DFT results

rev-vdW-DF2 run on (110)-oriented Nb4VIr5 surface in P4/mmm, no. 123, 8.0 Å thick finished: electron work function = 4.80 eV